Computed values

Cs2NiAs2 in Immm was studied in DFT-r2SCAN (remark: the magnetic order is undecided), where its maximum on-site magnetic moment equals 0.47 μ_B, its magnetization equals 0.00 T, its Fermi-level spin polarization magnitude equals 0.0 % and its magnetic energy difference ΔE = E$_{other}$ − E$_{FM}$ (lowest-energy other order) equals -3 meV per magnetic atom.

CrVSiO5 in C2/c was studied in r2SCAN+U, where its crystallographic density D$_x$ equals 3.98 g/cc and its decomposition energy ΔE$_d$ (compound minus competing phases) equals 1 meV per atom.

Th$_4$Ni$_3$Ir in Pm, No. 6 (without spin polarization) was studied in DFT-r2SCAN, where its V/N equals 22.0 Å3/atom.

NaHSO$_4$·H$_2$O in Cc, No. 9 was studied in DFT-HSE06, where its computed min. direct gap equals 7.40 eV.

Within r2SCAN+U, CrO(OH) in Pmn2$_1$, No. 31 is found to have a shear elastic modulus of 115.4 GPa and an E-modulus of 286 GPa.

Ba3Lu2O5S in P4/mmm was studied in DFT-r2SCAN, where its bulk elastic modulus equals 82 GPa.

Within DFT-r2SCAN, SrNiSn$_2$Sb in I4mm, No. 107 is found to have a magnetic moment of 0.00 μB per atom.

Tm2Te4O11 in C2/c was studied in r2SCAN+rVV10, where its shear elastic modulus equals 49 GPa and its E-modulus equals 122 GPa.

Within r2SCAN+U, CsCoFeO$_4$ in R3, No. 146 is found to have a crystallographic density D$_x$ of 3.75 g/cc and a decomposition energy ΔE$_d$ (compound minus competing phases) of 67 meV per atom.

Within r2SCAN+U, Li$_6$Mn$_5$O$_{12}$ in C2/m, No. 12 is found to have a maximum on-site magnetic moment of 3.31 μ_B, a magnetization of 0.00 T and a magnetic energy difference ΔE = E$_{other}$ − E$_{FM}$ (lowest-energy other order) of -22.4 meV per magnetic atom.

Within DFT-PBE, CrPt4CuZn4 in P4mm is found to have a magnetic moment of 0.00 μB per atom.

Cs$_5$CuO$_2$S in P4/mmm, No. 123 was studied in r2SCAN+rVV10, where its V/N equals 34.5 Å3/atom.